Calculated properties

r²SCAN gives an O atom (neighbours Ga at 1.88 Å (which has 4 O), Ga at 1.90 Å (5 O), In at 2.10 Å (5 O)) in InGaZnO4 (amorphous, quench rate = 3 K/ps) (defect-free, quenched sample 5) (remark: not checked against measurements; a learned potential made the glass) an initial-state O 1s core-level shift (CLS) from the mean O binding energy in the defect-free film of 0.14 eV.